r²SCAN gives Ni2IrZnB (space group P4/mmm) a first-neighbor distance r(Ni–B) of 1.91 Å, a first-neighbor distance r(Ir–B) of 2.00 Å and a first-neighbor distance r(Ir–Zn) of 2.70 Å.

r²SCAN gives Mg2Pd5Au (space group I4/mmm) a first-neighbor distance r(Mg–Pd) of 2.79 Å, a first-neighbor distance r(Pd–Au) of 2.79 Å and a closest Pd–Pd contact distance of 2.79 Å.

r2SCAN+rVV10 gives C8H4ClNO2 (space group Pna2_1) a first-neighbor distance r(H–N) of 1.03 Å, a first-neighbor distance r(C–H) of 1.08 Å, a first-neighbor distance r(C–O) of 1.21 Å, a closest C–C contact distance of 1.38 Å and a first-neighbor distance r(C–Cl) of 1.74 Å.

r2SCAN+U+rVV10 gives Li2HgMnBr6 (space group R3) a first-neighbor distance r(Mn–Br) of 2.64 Å, a first-neighbor distance r(Li–Br) of 2.65 Å and a first-neighbor distance r(Hg–Br) of 2.72 Å.

r2SCAN+U predicts that LiCo2TeO6 (space group P1) has a first-neighbor distance r(Co–O) of 1.90 Å, a first-neighbor distance r(Te–O) of 1.91 Å and a first-neighbor distance r(Li–O) of 1.96 Å.

r2SCAN+U predicts that PbMo3O6(PO4)2 (space group P2_1/m) has a first-neighbor distance r(P–O) of 1.52 Å, a first-neighbor distance r(Mo–O) of 1.68 Å and a first-neighbor distance r(Pb–O) of 2.49 Å.

r2SCAN+rVV10 predicts that CsYBe2Cl8 (space group R-3) has a first-neighbor distance r(Be–Cl) of 1.93 Å, a first-neighbor distance r(Y–Cl) of 2.65 Å and a first-neighbor distance r(Cs–Cl) of 3.59 Å.

r²SCAN predicts that Cs3RbCu2F9 (space group P-3m1) has a first-neighbor distance r(Cu–F) of 1.91 Å, a first-neighbor distance r(Rb–F) of 2.64 Å and a first-neighbor distance r(Cs–F) of 3.00 Å.

r²SCAN predicts that Ta3Mn (space group Immm) has a first-neighbor distance r(Ta–Mn) of 2.66 Å.

r²SCAN predicts that NdMnSi (space group P4/nmm) has a first-neighbor distance r(Mn–Si) of 2.57 Å and a first-neighbor distance r(Nd–Si) of 3.08 Å.

r²SCAN gives YRh4B4 (space group P42/n) a closest B–B contact distance of 1.83 Å, a first-neighbor distance r(Rh–B) of 2.08 Å and a first-neighbor distance r(Y–B) of 2.92 Å.

r²SCAN gives ScAg2Au (space group I-4m2) a closest Ag–Ag contact distance of 2.91 Å, a first-neighbor distance r(Sc–Ag) of 2.91 Å and a first-neighbor distance r(Sc–Au) of 2.91 Å.

r2SCAN+rVV10 gives Y10Bi3Te3 (space group P-62m) a first-neighbor distance r(Y–Te) of 3.06 Å, a first-neighbor distance r(Y–Bi) of 3.09 Å and a closest Y–Y contact distance of 3.09 Å.

r2SCAN+U gives CeTiSbO6 (space group P312) a first-neighbor distance r(Ti–O) of 1.97 Å, a first-neighbor distance r(Sb–O) of 1.98 Å and a first-neighbor distance r(Ce–O) of 2.44 Å.

r²SCAN predicts that Ba2Mg5Zn12 (space group R-3m) has a closest Zn–Zn contact distance of 2.63 Å, a first-neighbor distance r(Mg–Zn) of 2.76 Å, a closest Mg–Mg contact distance of 2.84 Å and a first-neighbor distance r(Ba–Zn) of 3.44 Å.

r²SCAN predicts that Ba6Au2P (space group Pnnm) has a first-neighbor distance r(Ba–P) of 3.18 Å and a first-neighbor distance r(Ba–Au) of 3.31 Å.